With r2SCAN, we obtain for A-site-ordered perovskite LaCu$_3$Ru$_4$O$_{12}$ a ΔH$_f$ of -1.38 eV atom⁻¹.
With r2SCAN+U, we obtain for H1 O8 V3 (space group P2$_1$/m, no. 11) a ΔH$_f$ of -2.11 eV atom⁻¹.